DFT results

compound	system	method	remark	result
an O vacancy with added H near the interface of SiO2 on the polar faces of 4H-SiC	2.6 Å into the amorphous SiO2 from interface 1, the Si face, (0001), of 4H-SiC against SiO2	r2SCAN	one site in one model; the passivant doesn't stay bonded at the defect; not checked against measurements	energy released on binding a free H atom, with the defect in charge state 0 both before and after 2.47 eV; E_bind relative to an isolated H atom (Fermi energy at the 4H-SiC VBM, positive for exothermic binding) 2.87 eV; energy cost of removing the bound H as a free atom with EF at mid-gap of 4H-SiC 2.47 eV; energy released on binding a free H atom with the Fermi level at the bottom of the 4H-SiC conduction band 2.95 eV
N on As's site with added H near the interface of Al2O3 on As-terminated In0.5Ga0.5As(001)	3.8 Å deep in In0.5Ga0.5As, interface 1, top As-terminated In0.5Ga0.5As(001)/Al2O3 interface	r2SCAN	one site in one model; not checked against measurements	energy released on binding a free H atom, with the defect in charge state 0 both before and after 2.55 eV; binding energy of H in the p-type limit (EF at the In0.5Ga0.5As VBM, free-atom reference, positive if bound) 3.00 eV; energy gain on capture of a neutral H atom from vacuum (Fermi level at the centre of the In0.5Ga0.5As gap, positive if exothermic) 2.91 eV; Eb vs. free H atom (EF = Ec of In0.5Ga0.5As, > 0 if bound) 2.81 eV
C on O's site with added H near the interface of amorphous SiO2 on amorphous InGaZnO4 (model 2)	z = 3.4 Å into amorphous InGaZnO4, with z = 0 at interface 2	HISS	one site in one model; includes a wider rearrangement of the stack; not checked against measurements	energy released on binding a free H atom, with the defect in charge state +3 both before and after 2.87 eV; energy released on binding a free H atom, with the defect in charge state +2 both before and after 2.49 eV; energy released on binding a free H atom, with the defect in charge state +1 both before and after 3.66 eV; energy released on binding a free H atom, with the defect in charge state 0 both before and after 3.56 eV